gas-phase dissociative ionization e⁻ + TeH(NHtBu) → Te(NHtBu)⁺ + H + 2 e⁻ / r2SCAN-D4//ωB97X-D3(BJ) (remark: not checked against measurements; a ground state's spin is unsure) / 0 K thermochemical threshold energy: 9.87 eV
pristine molybdenum (110) substrate, O atom (bonded to C and Ru, and to Mo of the surface; one of 3 alike) of intact adsorbed Ru(acac)3, adsorbed at a surface density of 0.65 × 10¹⁴ per cm² / PBEsol ΔSCF on r2SCAN+rVV10 geometries (remark: its lab check passed, but had no case like this; partly dissociated, with a bond stretched by over 18%; at best metastable, as a reacted form is lower) / O 1s BE (vs. EF, one-point calibration to experiment): 531.78 eV
single Ag adatom on clean InP(110) / DFT-PBEsol (remark: the same calculation in r2SCAN+rVV10 missed its lab check on barriers) / lowest-barrier direction's hop activation energy: 0.232 eV / adatom migration barrier for hopping in the second most favourable direction: 0.843 eV
monoclinic ZrO₂ (P2₁/c), Y(Zr)-V(O), charge 0, spin 1/2, on the O site with 3 Zr at a mean 2.09 Å, about C1 symmetry, nucleus: Zr with 7 O at 2.06 to 2.27 Å, 3.4 Å from the atom with the most spin / PBEsol on HSE06 geometries (remark: not checked against measurements) / e²qQ/h (⁹¹Zr): -26.6 MHz
clean (001) face of HfO₂ in the monoclinic phase, surface Hf atom (bonded to 6 O and H; 1.2 Å below the adsorbate-free surface's top heavy atom) beside intact adsorbed Si2H6, adsorbed at a surface density of 0.95 × 10¹⁴ per cm² / HSE06 ΔSCF on r2SCAN+rVV10 geometries (remark: its lab check passed, but had no case like this; the surface is metastable, as it has a lower form; at best metastable, as a reacted form is lower; a bond of the surface opens; less sure for a transition metal in a compound) / Hf 4f7/2 relative binding energy (substrate line set to zero): 0.01 eV
O vacancy close to the o-Hf₀.₅Zr₀.₅O₂(100)/a-Al₂O₃ heterointerface, 5.9 Å into the orthorhombic Hf₀.₅Zr₀.₅O₂ layer from interface 1, coordinated by 1 Hf plus 2 Zr / DFT-HSE06 (remark: one site in one model; a metastable level; this method missed its lab check) / optical charge transition level from +1 to 0 with respect to the VBM of orthorhombic-phase Hf₀.₅Zr₀.₅O₂, positive upward: 5.06 eV / ionic relaxation energy in charge state 0 after a vertical transition from charge state +1: 0.93 eV / optical charge transition level from 0 to +1 with respect to the VBM of orthorhombic-phase Hf₀.₅Zr₀.₅O₂, positive upward: 3.13 eV / ionic relaxation energy in charge state +1 after a vertical transition from charge state 0: 1.00 eV / 1D configuration coordinate offset ΔQ, charge states +1/0: 3.0 amu^½ Å
bare tetragonal W2N(001), of the β-Mo2N type, etch step HBr(g) → Br (on 2 W) + H (on 1 W) (HBr splitting its H-Br bond, starting over W and N), A = 1.46 nm² per surface cell / r2SCAN+rVV10 (remark: not checked against measurements; no saddle was found; the surface is metastable, as it has a lower form) / activation barrier from the start of the path: 0.00 eV
CH₃CH₂OH* + F* → CH₃CH₂O* + HF* on Rh(111) (9.9 F/nm² precoverage), lateral cell area: 1.01 nm² / optB88-vdW//rev-vdW-DF2 (remark: not checked against measurements; an adsorbed state may be short-lived) / ΔE of reaction with adsorbates at infinite separation: -0.44 eV
gaseous Ru(OOH)F4 / PW6B95-D3(BJ)//ωB97X-D3(BJ) / quartet-to-doublet spin-state energy difference, E_doublet − E_quartet: -0.7 kJ/mol
N vacancy with added H near the interface of Si₃N₄ on the polar faces of GaN, Ga-face (0001) GaN/a-Si₃N₄ interface 1, 1.2 Å into the Si₃N₄ / DFT-r2SCAN (remark: one site in one model; shallow levels aren't counted; the passivant doesn't stay bonded at the defect) / equilibrium trap charge state with the Fermi level at Ev of GaN: 2 e / most stable defect charge when the Fermi energy is at the bottom of the GaN conduction band: 0.00 e
Al₂O₃/GaN(0001), Al atom (bonded to 4 O at 1.76 to 1.84 Å; 3.2 Å from the defect's centre; 4.8 Å into the amorphous Al2O3 from the interface at the Ga face (0001) of GaN) at interstitial H (charge +1; 2.6 Å into the amorphous Al2O3 from the interface at the Ga face (0001) of GaN) in a stack / PBEsol ΔSCF on HSE06 geometries (remark: atoms' shifts narrowly missed their lab check; one small model of the interface; the glass has partly ordered; the frozen core made Al's shifts 12% off in test molecules) / ΔBE (Al 2p, same atom, with defect minus without): 0.29 eV / initial-state contribution to the Al 2p core-level shift relative to the same atom without the defect: 0.30 eV / core-hole screening contribution to the Al 2p shift with respect to the same atom in the absence of the defect: -0.01 eV
V_O carrying 2 extra H atoms near the Al₂O₃/Al₀.₂₅Ga₀.₇₅N(0001) heterointerface, Ga-face (0001) Al₀.₂₅Ga₀.₇₅N/a-Al₂O₃ interface 1, 0.8 Å into the Al₂O₃ / DFT-r2SCAN (remark: one site in one model; the passivant doesn't stay bonded at the defect; not checked against measurements) / −ΔE for the capture of 2 free H atoms, with q = +1 before and after capture: 3.80 eV
single Pt adatom at a triangular-microfacet step edge (B step) on the (111) face of Ir / r2SCAN+rVV10 (remark: the program warned about an electronic state) / adsorption energy difference between the foot of the step and the terrace (step minus terrace, negative if the step is favored): -0.969 eV
RuO(OH)* dissociation into RuO* and OH* on the Al/Ru-terminated RuAl(110) surface / optB88-vdW//rev-vdW-DF2 (remark: the same calculation in rev-vdW-DF2 missed its lab check) / forward activation barrier from the adsorbed reactant: 0.63 eV
Au_4 on clean RuO₂(110), lowest-energy isomer identified, without surface reaction / DFT-PBEsol (remark: the same calculation in r2SCAN+rVV10 missed its lab check; the slab's magnetism may be an artefact) / −E_form per atom of the adsorbed cluster, relative to isolated adatoms (positive = stable): 0.97 eV / detachment energy of one atom to an isolated adatom: 1.19 eV / ΔE per atom relative to bulk metal: 0.88 eV / Eb/n relative to isolated gas-phase atoms (positive = bound): 2.85 eV / energy to split into supported clusters of 2 and 2 atoms: 0.53 eV
titanium silicide TiSi₂ (Fddd), Re randomly substituted for Ti, c = 2.9/100 per lattice site, or 9% relative to Ti sites only / r2SCAN on PBEsol geometries / Fermi-level DOS per atom: 0.26 states/(eV atom)